Simulation summary

[B1WC] K2TlGaSe6 (potassium thallium gallium selenide) (Cm) (remark: doubtful: the cell and its end members may not have kept one structure): ΔE_mix vs. Cmc21 KTlSe3 and Cmc21 KGaSe3 = 75.39 meV per atom
[r2SCAN] intermetallic Ag2ZnSn (Cmmm): D(E) averaged from about 0.2 eV below to about 0.2 eV above EF = 0.307 states/eV per atom
[PBEsol] ordered In0.5Al0.5Sb0.75As0.25 (P-4m2): conduction-band effective mass = 0.03 m_e
[MACE-MPA-0 (machine-learned potential)] RuCo2Ni2 (R-3m), +1.6% biaxial strain in the (0001) plane: average volume per atom = 12.1 Å3/atom